Compound & System & Functional & Remark & Isotropic ¹¹B hyperfine coupling constant [MHz] & b(¹¹B) (A∥ = a + 2b) [MHz] \\
\hline
hexagonal boron nitride & aluminum–oxygen complex ($\mathrm{Al_{B}}$–$\mathrm{O_{N}}$), at the measured lattice, charge 0, spin 1/2, about Cs symmetry, nucleus: B with 3 N at 1.47 to 1.51 Å, with the most spin & r2SCAN on HSE06 geometries & in a test radical the isotropic part was over 25% off the all-electron value & 39.8 & 18.4 \\